DFT results

According to ωB97M-V//r2SCAN+rVV10, diethylzinc adsorbed on a full inhibitor layer of aniline (bound by aniline + OH* → C6H6N* + H2O; 4.2 per nm²) on amorphous HfO<sub>2</sub> surface bearing 6.7 OH groups per nm² (1.19 nm² surface unit cell) (remark: not checked against measurements; one patch of a glass that a learned potential made) has a molecular adsorption energy (negative if bound) of -0.68 eV.
According to transition-state theory on rev-vdW-DF2//r2SCAN+rVV10, the reaction [C4H9S]* + SiH3(NSi2H6) → NSi2H6* + [C4H9S]SiH3 at a full inhibitor layer of butanethiol (bound by BuSH → C4H9S* + ½ H2; 6.1 per nm²), less one molecule per cell, on clean W(110) (A = 1.48 nm², P = 10 Pa) (remark: not checked against measurements; from a constrained structure, not a true saddle; its electronic state is in doubt; other bonds change too; the reference layer relaxed to a lower form; the top may be a constrained point on the way into the layer; with estimated vibrations) has a log10 of the net rate per site in s⁻¹, ignoring competing reactions (150 °C) of -12.2, a log10 of the net rate per site in s⁻¹, ignoring competing reactions (250 °C) of -9.9 and a log10 of the net rate per site in s⁻¹, ignoring competing reactions (350 °C) of -8.2.
According to transition-state theory on rev-vdW-DF2//r2SCAN+rVV10, the reaction HfCl4 → HfCl3* + Cl* at a full inhibitor layer of benzenethiol (bound by PhSH → C6H5S* + ½ H2; 1.9 per nm²), less one molecule per cell, on clean Ru(0001) (A = 1.57 nm², P = 10 Pa) (remark: not checked against measurements; with estimated vibrations) has a Arrhenius activation energy of the reaction from the adsorbed state (250 °C) of 0.31 eV, a log10 of the rate constant of the reaction from the adsorbed state in s⁻¹ (250 °C) of 10.1, a log10 of the reverse rate constant in s⁻¹ (250 °C) of 11.3 and a log10 of the forward rate per site in s⁻¹, ignoring the reverse reaction (250 °C) of 4.1.
At the transition-state theory on rev-vdW-DF2//r2SCAN+rVV10 level, the reaction C2H5S2* → C2H4 + HS* + S* at a full inhibitor layer of 1,2-ethanedithiol (bound by ethanedithiol → C2H5S2* + ½ H2; 3.4 per nm²) on clean (100) surface of TiN (1.78 nm² surface unit cell) (remark: r2SCAN+rVV10 missed its lab check on layers' densities and losses; a structure isn't fully relaxed; faster ways of decomposing weren't searched; other bonds change too; the product can fall back, so it assumes a further step that takes 1 s; the products may lie far above their lowest places; the reference surface relaxed to a lower form; with estimated vibrations) shows a log10 of the net rate per site in s⁻¹, ignoring competing reactions (150 °C) of -4.5, a log10 of the net rate per site in s⁻¹, ignoring competing reactions (250 °C) of -2.9, a log10 of the net rate per site in s⁻¹, ignoring competing reactions (350 °C) of -2.2 and a log10 of the net rate per site in s⁻¹, ignoring competing reactions (450 °C) of -1.8.
According to transition-state theory on optB88-vdW//r2SCAN+rVV10, the reaction O-H* + Ir(MeCp)(chd) → O-Ir(MeCp)(chd·H)* (Ir(MeCp)(chd) = (1,3-cyclohexadiene)(methylcyclopentadienyl)iridium) at a full inhibitor layer of (dimethylamino)trimethylsilane (bound by SiMe3(NMe2) + H* → SiC3H9* + C2H7N; 2.8 per nm²) on amorphous SiO2 with 4.1 OH per nm² (1.45 nm² cell, gas at 10 Pa) (remark: not checked against measurements; from a constrained structure, not a true saddle; one patch of a glass that a learned potential made; the slab has a lower form; with estimated vibrations) has a log10 of the rate constant of the reaction from the adsorbed state in s⁻¹ (250 °C) of -39.8.
At the optB88-vdW//r2SCAN+rVV10 level, the reaction Ru(EtCp)2 → C14H17Ru* + H* (by C-H scission; Ru(EtCp)2 = bis(ethylcyclopentadienyl)ruthenium) at a full inhibitor layer of trimethoxy(propyl)silane (bound by Si(nPr)(OMe)3 → SiC6H15O3* + ½ H2; 1.4 per nm²) on bare Co(0001) (1.47 nm² cell) (remark: not checked against measurements; an unconfirmed saddle; the inhibitors move aside, over an unknown barrier) shows a transition-state energy (relative to the separated reactants) of -0.22 eV, an activation barrier (from the adsorbed state) of 0.94 eV and a shift of the transition-state energy by the inhibitor (inhibited less uninhibited surface, each at its best site) of 0.23 eV.
According to transition-state theory on HSE06-D3(BJ)//r2SCAN+rVV10, the reaction O-H* + MoO2Cl2 → O-MoO2Cl* + HCl at a full inhibitor layer of butylphosphonic acid (bound by BuPO3H2 + OH* → PC4H10O3* + H2O; 1.4 per nm²) on a-WO<sub>3</sub> with 4.1 OH/nm² (W native oxide model) (A = 1.46 nm², P = 10 Pa) (remark: not checked against measurements; one patch of a glass that a learned potential made; with estimated vibrations) has a Arrhenius activation energy of desorption of the gaseous product (400 °C) of 0.35 eV and a log10 of the rate constant of desorption of the gaseous product in s⁻¹ (400 °C) of 13.1.
According to HSE06-D3(BJ)//r2SCAN+rVV10, diethylzinc adsorbed on a full inhibitor layer of (dimethylamino)trimethylsilane (bound by SiMe3(NMe2) + H* → SiC3H9* + C2H7N; 2.7 per nm²), less one molecule per cell, on amorphous Al<sub>2</sub>O<sub>3</sub> surface bearing 7.2 OH groups per nm² (1.11 nm² surface unit cell) (remark: not checked against measurements; one patch of a glass that a learned potential made; the slab has a lower form) has a molecular adsorption energy (negative if bound) of -1.25 eV.
According to r2SCAN+rVV10, the reaction Ru(tmm)(CO)3 → Ru(tmm)(CO)2* + CO* (Ru(tmm)(CO)3 = tricarbonyl(trimethylenemethane)ruthenium) at a full inhibitor layer of butanoic acid (bound by nPrCOOH → C4H7O2* + ½ H2; 6.1 per nm²), less one molecule per cell, on clean Cu(111) (1.48 nm² surface unit cell) (remark: an unconfirmed saddle; the inhibitors move aside, over an unknown barrier) has a Bader charge of the reacting Ru atom at the transition state of 0.65 e and a Bader charge of the reacting C atom at the transition state of 0.93 e.
According to transition-state theory on rev-vdW-DF2//r2SCAN+rVV10, the reaction N-H* + Mn(iPr-amd)2 → N-Mn(iPr-amd)* + HiPr-amd (Mn(iPr-amd)2 = bis(N,N'-diisopropylacetamidinato)manganese) on amorphous Si<sub>3</sub>N<sub>4</sub> film surface with NH<sub>2</sub> and NH site densities of 4.3 and 4.3 nm⁻², respectively (A = 2.33 nm², P = 10 Pa) (remark: this method missed its lab check on sticking probabilities; a higher saddle may lie on the way; its edge-sharing tetrahedra may be unusually reactive; one patch of a glass that a learned potential made; the adsorbed molecule has a nearly broken bond; the slab has a lower form) has a Arrhenius activation energy of the reaction from the adsorbed state (250 °C) of 0.02 eV and a log10 of the rate constant of the reaction from the adsorbed state in s⁻¹ (250 °C) of 12.7.
At the rev-vdW-DF2//r2SCAN+rVV10 level, the reaction Mo(NMe2)3* + H2 → MoH(NMe2)2* + HNMe2 (with further changes of bonds) on hydroxylated monoclinic ZrO2(-111), with 4.5 bridging OH per nm², carrying the product of O-H* + Mo(NMe2)4 → O-Mo(NMe2)3* + HNMe2 (1.33 nm² surface unit cell) (remark: not checked against measurements; a barrierless path may exist; a bond of the adsorbed molecule is much longer than in the gas; includes a rearrangement of the surface; the precursor's own reaction is doubtful) shows an activation barrier (from the adsorbed state) of 0.96 eV.
According to r2SCAN+rVV10, Mo(CO)6 adsorbed on a full inhibitor layer of butyltrihydroxysilane (bound by Si(nBu)(OH)3 → SiC4H11O3* + ½ H2; 5.2 per nm²) on clean Mo(110) (1.54 nm² surface unit cell) (remark: not checked against measurements; the reference layer relaxed to a lower form) has a molecular adsorption energy (negative if bound) of -0.39 eV.
At the transition-state theory on rev-vdW-DF2//r2SCAN+rVV10 level, the reaction C2H5O* → C2H4O + H* at a full inhibitor layer of ethanol (bound by EtOH + OH* → C2H5O* + H2O; 5.7 per nm²) on wurtzite CoO(0001) with 5.7 bridging OH per nm² (a model of native cobalt oxide) (1.40 nm² surface unit cell) (remark: r2SCAN+rVV10 missed its lab check on layers' densities and losses; an unconfirmed saddle; the loss may only thin the layer; the saddle may be that of another motion; this method nearly closes the oxide's gap; with estimated vibrations) shows a log10 of the net rate per site in s⁻¹, ignoring competing reactions (150 °C) of 0.6, a log10 of the net rate per site in s⁻¹, ignoring competing reactions (250 °C) of 3.1, a log10 of the net rate per site in s⁻¹, ignoring competing reactions (350 °C) of 4.8 and a log10 of the net rate per site in s⁻¹, ignoring competing reactions (450 °C) of 6.0.
According to transition-state theory on optB88-vdW//r2SCAN+rVV10, the reaction Mo(CO)6 → MoC6O6* (in which the surface's O-H bond parts) on hydroxylated wurtzite ZnO(0001), with 5.6 bridging OH per nm² (1.08 nm² cell, gas at 10 Pa) (remark: r2SCAN+rVV10 missed its lab check on sticking probabilities; the polar slab has an unscreened field; the product can fall back, so it assumes a further step that takes 1 s) has a log10 of the net rate per site in s⁻¹, ignoring competing reactions (150 °C) of -0.8, a log10 of the net rate per site in s⁻¹, ignoring competing reactions (250 °C) of -3.6, a log10 of the net rate per site in s⁻¹, ignoring competing reactions (350 °C) of -5.4 and a log10 of the net rate per site in s⁻¹, ignoring competing reactions (450 °C) of -6.7.
At the transition-state theory on r2SCAN+rVV10 level, H2 adsorbed on amorphous MoO3 with 4.1 OH per nm² (a model of molybdenum's native oxide), carrying the product of O-H* + Ru(C6H6)(chd) → O-Ru(C6H6)(chd·H)* (A = 1.46 nm², P = 10 Pa) (remark: not checked against measurements; one patch of a glass that a learned potential made; the precursor's own reaction is doubtful) shows a log10 of the equilibrium fractional coverage by the intact molecule, ignoring reactions (250 °C) of -8.1.
According to r2SCAN+rVV10, the reaction Ru(tmm)(CO)3 → C7H5O3Ru* + H* (by C-H scission; Ru(tmm)(CO)3 = tricarbonyl(trimethylenemethane)ruthenium) on clean Rh(111) (0.99 nm² surface unit cell) (remark: this method missed its lab check on barriers; other bonds change too; r2SCAN+rVV10's magnetism here may be an artefact) has a transition-state energy (relative to the separated reactants) of -3.52 eV and a largest barrier from a minimum on the path itself of 0.27 eV.